Q: What does r²SCAN give for interstitial N at the coincidence interface of NiAl(110) with N-terminated wurtzite AlN(000-1) (lowest-energy interstitial site, 1 solute per 0.93 nm², 8:11 surface-cell coincidence, twist 12.4°, AlN strain 3.7% and -2.7%) (remark: not checked against measurements; an idealized interface, with no sites tried inside the AlN)?
A: The segregation energy referenced to an interstitial site in bulk NiAl (negative values favor segregation) is -2.21 eV.